First-principles data

Formula	Space group	Method	Result
YTiNbIr<sub>2</sub>	I-4m2	PET-OMat-S (machine-learned potential)	shear modulus (Hill average) 42.30 GPa; Young's modulus (Hill average) 116.2 GPa; elastic constant C11 200.6 GPa; elastic constant C12 121.5 GPa; elastic constant C13 127.6 GPa; elastic constant C33 220.6 GPa
TaNb<sub>2</sub>AsBi<sub>2</sub>	Imm2	PBEsol	shear modulus (Hill average) 55.27 GPa; Young's modulus (Hill average) 146.2 GPa; Poisson's ratio (Hill average) 0.322; longitudinal speed of sound in a polycrystal 4.283 km/s; transverse speed of sound in a polycrystal 2.193 km/s; elastic Debye temperature 266.4 K
Sn<sub>3</sub>HgS<sub>4</sub>	Cmmm	PET-OMat-S (machine-learned potential)	shear modulus (Hill average) 16.56 GPa; Young's modulus (Hill average) 45.13 GPa; Poisson's ratio (Hill average) 0.363; longitudinal speed of sound in a polycrystal 3.609 km/s; transverse speed of sound in a polycrystal 1.676 km/s; elastic Debye temperature 194.5 K
Ga<sub>4</sub>BAs<sub>5</sub>	R3m	GFN1-xTB (tight binding)	shear modulus (Hill average) 31.73 GPa; Young's modulus (Hill average) 82.37 GPa; elastic constant C11 109.3 GPa; elastic constant C12 51.47 GPa; elastic constant C13 38.24 GPa; elastic constant C33 137.7 GPa
In<sub>3</sub>AlSb<sub>2</sub>As<sub>2</sub>	R3m	PET-OMat-S (machine-learned potential)	shear modulus (Hill average) 21.08 GPa; Young's modulus (Hill average) 54.47 GPa; elastic constant C11 72.91 GPa; elastic constant C12 29.45 GPa; elastic constant C13 25.90 GPa; elastic constant C33 85.28 GPa
In4Al2As3P3	P3m1	PET-OMat-S (machine-learned potential)	shear modulus (Hill average) 31.49 GPa; Young's modulus (Hill average) 80.07 GPa; elastic constant C11 102.1 GPa; elastic constant C12 41.00 GPa; elastic constant C13 29.52 GPa; elastic constant C33 121.2 GPa
MgHg<sub>4</sub>SSe<sub>4</sub>	R3m	PET-OMAD-S (machine-learned potential)	shear modulus (Hill average) 13.10 GPa; Young's modulus (Hill average) 36.15 GPa; elastic constant C11 73.53 GPa; elastic constant C12 41.53 GPa; elastic constant C13 36.16 GPa; elastic constant C33 75.97 GPa
Ni2InAuSn2	P-4m2	SevenNet-l3i5 (machine-learned potential)	shear modulus (Hill average) 20.36 GPa; Young's modulus (Hill average) 56.94 GPa; elastic constant C11 118.2 GPa; elastic constant C12 79.44 GPa; elastic constant C13 77.67 GPa; elastic constant C33 136.5 GPa
Zn<sub>2</sub>Si<sub>2</sub>Bi<sub>3</sub>Sb	C2	SevenNet-l3i5 (machine-learned potential)	shear modulus (Hill average) 11.20 GPa; Young's modulus (Hill average) 30.50 GPa; Poisson's ratio (Hill average) 0.362; longitudinal speed of sound in a polycrystal 2.890 km/s; transverse speed of sound in a polycrystal 1.344 km/s; elastic Debye temperature 142.9 K
K<sub>2</sub>HgGeSe<sub>4</sub>	I-42m	PBEsol	shear modulus (Hill average) 11.05 GPa; Young's modulus (Hill average) 28.59 GPa; elastic constant C11 38.54 GPa; elastic constant C12 13.90 GPa; elastic constant C13 9.60 GPa
Zr<sub>3</sub>TaNi<sub>2</sub>	Fmm2	EAM (force field)	shear modulus (Hill average) 48.27 GPa; Young's modulus (Hill average) 130.1 GPa; Poisson's ratio (Hill average) 0.347; longitudinal speed of sound in a polycrystal 4.728 km/s; transverse speed of sound in a polycrystal 2.286 km/s; elastic Debye temperature 296.7 K
BaZn3Ga	I4mm	PET-OMat-S (machine-learned potential)	shear modulus (Hill average) 18.25 GPa; Young's modulus (Hill average) 47.88 GPa; elastic constant C11 80.02 GPa; elastic constant C12 13.07 GPa; elastic constant C13 34.89 GPa; elastic constant C33 56.03 GPa
Ca<sub>4</sub>BiTe<sub>2</sub>Br	I4/mmm	BEEF-vdW	shear modulus (Hill average) 20.00 GPa; Young's modulus (Hill average) 49.29 GPa; elastic constant C11 73.07 GPa; elastic constant C12 13.29 GPa; elastic constant C13 12.95 GPa; elastic constant C33 54.27 GPa
Fe<sub>7</sub>NiN<sub>2</sub>	I4/mmm	PET-OMat-S (machine-learned potential)	shear modulus (Hill average) 57.77 GPa; Young's modulus (Hill average) 153.8 GPa; elastic constant C11 219.4 GPa; elastic constant C12 124.8 GPa; elastic constant C13 101.5 GPa; elastic constant C33 273.6 GPa
Sr<sub>2</sub>PtTeO<sub>6</sub>	C2/m	PBEsol	shear modulus (Hill average) 45.55 GPa; Young's modulus (Hill average) 121.7 GPa; Poisson's ratio (Hill average) 0.335; longitudinal speed of sound in a polycrystal 5.065 km/s; transverse speed of sound in a polycrystal 2.522 km/s
Na<sub>2</sub>CaMgAs<sub>2</sub>	P-4m2	PET-OMat-S (machine-learned potential)	shear modulus (Hill average) 9.87 GPa; Young's modulus (Hill average) 26.40 GPa; elastic constant C11 53.30 GPa; elastic constant C12 6.42 GPa; elastic constant C13 18.01 GPa; elastic constant C33 52.32 GPa
CaGa<sub>3</sub>Ge	Cm	PET-OMat-S (machine-learned potential)	shear modulus (Hill average) 20.52 GPa; Young's modulus (Hill average) 53.75 GPa; Poisson's ratio (Hill average) 0.310; longitudinal speed of sound in a polycrystal 3.869 km/s; transverse speed of sound in a polycrystal 2.031 km/s; elastic Debye temperature 243.2 K
In<sub>7</sub>N<sub>2</sub>P<sub>4</sub>As	R3m	MACE-MPA-0 (machine-learned potential)	shear modulus (Hill average) 26.29 GPa; Young's modulus (Hill average) 70.09 GPa; elastic constant C11 108.5 GPa; elastic constant C12 47.58 GPa; elastic constant C13 46.75 GPa; elastic constant C33 132.2 GPa
CsRbIn2I4	C2	PET-OMat-S (machine-learned potential)	shear modulus (Hill average) 3.57 GPa; Young's modulus (Hill average) 9.10 GPa; highest zone-centre vibration of the computed cell 78.67 cm⁻¹; energy of mixing from CsInI2 and RbInI2 in the C2/c structure 4.227 meV/atom; Poisson's ratio (Hill average) 0.272; longitudinal speed of sound in a polycrystal 1.728 km/s
InGa3Sb2As2	Pmm2	SevenNet-0 (machine-learned potential)	shear modulus (Hill average) 17.89 GPa; Young's modulus (Hill average) 47.37 GPa; highest zone-centre vibration of the computed cell 199.5 cm⁻¹; energy of mixing from InGa3As4 and InGa3Sb4 in the Pmm2 structure 12.58 meV/atom; Poisson's ratio (Hill average) 0.324; Vickers hardness (empirical estimate) 2.702 GPa
ordered Ni<sub>5</sub>Sn<sub>0.5</sub>Ge<sub>0.5</sub>	C2/m	SevenNet-0 (machine-learned potential)	shear modulus (Hill average) 49.17 GPa; Young's modulus (Hill average) 135.9 GPa; highest zone-centre vibration of the computed cell 269.6 cm⁻¹; energy of mixing from Ni5Sn and Ni5Ge in the Cmmm structure 3.743 meV/atom; Poisson's ratio (Hill average) 0.382; longitudinal speed of sound in a polycrystal 5.283 km/s
KCaP	P4/nmm	PET-MAD-S 1.6 (machine-learned potential)	shear modulus (Hill average) 13.16 GPa; Young's modulus (Hill average) 33.86 GPa; elastic constant C11 56.36 GPa; elastic constant C12 2.70 GPa; elastic constant C13 19.51 GPa; elastic constant C33 42.10 GPa
InZn<sub>3</sub>GaSe<sub>6</sub>	R3m	PET-OMAD-S+D3(BJ) (machine-learned potential)	shear modulus (Hill average) 19.76 GPa; Young's modulus (Hill average) 53.46 GPa; elastic constant C11 94.86 GPa; elastic constant C12 48.60 GPa; elastic constant C13 39.70 GPa; elastic constant C33 98.52 GPa
TiNbNi	I4mm	SevenNet-0 (machine-learned potential)	shear modulus (Hill average) 21.83 GPa; Young's modulus (Hill average) 62.70 GPa; elastic constant C11 195.0 GPa; elastic constant C12 157.5 GPa; elastic constant C13 145.8 GPa; elastic constant C33 193.1 GPa
Nb<sub>4</sub>V<sub>2</sub>CN<sub>5</sub>	P3m1	PET-OMAD-S (machine-learned potential)	shear modulus (Hill average) 165.9 GPa; Young's modulus (Hill average) 421.1 GPa; elastic constant C11 533.1 GPa; elastic constant C12 194.0 GPa; elastic constant C13 173.9 GPa; elastic constant C33 585.4 GPa
SnGeS3	R-3	rVV10	shear modulus (Hill average) 15.63 GPa; Young's modulus (Hill average) 41.00 GPa; elastic constant C11 84.77 GPa; elastic constant C12 46.23 GPa; elastic constant C13 28.02 GPa
Ba<sub>2</sub>AuCu	P4/mmm	PET-MAD-S 1.6 (machine-learned potential)	shear modulus (Hill average) 17.89 GPa; Young's modulus (Hill average) 44.27 GPa; elastic constant C11 51.49 GPa; elastic constant C12 15.76 GPa; elastic constant C13 16.25 GPa; elastic constant C33 52.99 GPa
CsMgSb	P4/nmm	PET-OMAD-S (machine-learned potential)	shear modulus (Hill average) 11.70 GPa; Young's modulus (Hill average) 29.17 GPa; elastic constant C11 43.27 GPa; elastic constant C12 6.63 GPa; elastic constant C13 12.13 GPa; elastic constant C33 26.86 GPa
AuIn<sub>2</sub>Ag<sub>2</sub>Sb	R-3m	PET-OMAD-S (machine-learned potential)	shear modulus (Hill average) 8.23 GPa; Young's modulus (Hill average) 23.72 GPa; elastic constant C11 77.21 GPa; elastic constant C12 58.28 GPa; elastic constant C13 63.51 GPa; elastic constant C33 84.84 GPa
Li<sub>2</sub>HgPbTe<sub>4</sub>	I-42m	PET-MAD-S 1.6 (machine-learned potential)	shear modulus (Hill average) 8.43 GPa; Young's modulus (Hill average) 22.83 GPa; elastic constant C11 33.29 GPa; elastic constant C12 26.33 GPa; elastic constant C13 21.74 GPa; elastic constant C33 30.37 GPa
YAuGa	P6<sub>3</sub>/mmc	MACE-MPA-0 (machine-learned potential)	shear modulus (Hill average) 41.95 GPa; Young's modulus (Hill average) 107.6 GPa; Poisson's ratio (Hill average) 0.283; longitudinal speed of sound in a polycrystal 3.860 km/s; transverse speed of sound in a polycrystal 2.125 km/s; elastic Debye temperature 254.8 K
Hg<sub>2</sub>AtBr<sub>3</sub>	Cm	rVV10	shear modulus (Hill average) 6.03 GPa; Young's modulus (Hill average) 15.76 GPa; highest zone-centre vibration of the computed cell 198.2 cm⁻¹; energy of mixing from HgAt2 and HgBr2 in the Cmc21 structure 2.173 meV/atom; Poisson's ratio (Hill average) 0.307